Calculated properties

Ba2CoAuN (space group P4/mmm), -0.5% biaxial strain in the (001) plane; PBEsol+DMFT; max. long-lived d moment (PM state) 1.114 μ_B; maximum short-time (τ = 0) d-shell moment 1.811 μ_B; quasiparticle mass enhancement 1/Z 2.874
Cd₅Sc₄Ti (space group P4/mmm); PBEsol+DMFT; max. long-lived d moment (PM state) 0.799 μ_B; maximum short-time (τ = 0) d-shell moment 1.911 μ_B; quasiparticle mass enhancement 1/Z 1.219
AuCoNa₂O₄ (space group Pm), at 6 GPa; PBEsol+DMFT; max. long-lived d moment (PM state) 1.985 μ_B; maximum short-time (τ = 0) d-shell moment 2.163 μ_B
LiFeP (space group P4/nmm), at 1.5 GPa; PBEsol+DMFT; max. long-lived d moment (PM state) 0.257 μ_B; maximum short-time (τ = 0) d-shell moment 1.692 μ_B; quasiparticle mass enhancement 1/Z 1.398
CP₂Ru₂Sr₂ (space group C2/m); PBEsol+DMFT; max. long-lived d moment (PM state) 0.044 μ_B; maximum short-time (τ = 0) d-shell moment 1.480 μ_B; quasiparticle mass enhancement 1/Z 1.064
CdLa2MnO6 (space group R3), R3 order with 71% unlike pairs; PBEsol+DMFT; max. long-lived d moment (PM state) 2.968 μ_B; maximum short-time (τ = 0) d-shell moment 3.168 μ_B
Ca₂MgO₆Rh (space group R-3), -3.6% biaxial strain in the (0001) plane; PBEsol+DMFT (remark: not the ground state); max. long-lived d moment (PM state) 1.180 μ_B; maximum short-time (τ = 0) d-shell moment 1.876 μ_B
Br₂Ca₃Fe₂O₅ (space group I4/mmm); PBEsol+DMFT; max. long-lived d moment (PM state) 4.608 μ_B; maximum short-time (τ = 0) d-shell moment 4.643 μ_B
B₃Mo (space group R-3m); PBEsol+DMFT; max. long-lived d moment (PM state) 0.069 μ_B; maximum short-time (τ = 0) d-shell moment 1.715 μ_B; quasiparticle mass enhancement 1/Z 1.064
CuMn₂Rh₅ (space group I4/mmm), at 12 GPa; PBEsol+DMFT (remark: not the ground state); max. long-lived d moment (PM state) 3.052 μ_B; maximum short-time (τ = 0) d-shell moment 3.362 μ_B
Co₄RuZr (space group F-43m), +1% biaxial strain in the (001) plane; PBEsol+DMFT; max. long-lived d moment (PM state) 0.581 μ_B; maximum short-time (τ = 0) d-shell moment 1.565 μ_B; quasiparticle mass enhancement 1/Z 1.786
orthorhombic MoO₃Sr, +1.5% uniaxial strain along [001]; PBEsol+DMFT; max. long-lived d moment (PM state) 0.447 μ_B; maximum short-time (τ = 0) d-shell moment 1.755 μ_B; quasiparticle mass enhancement 1/Z 1.474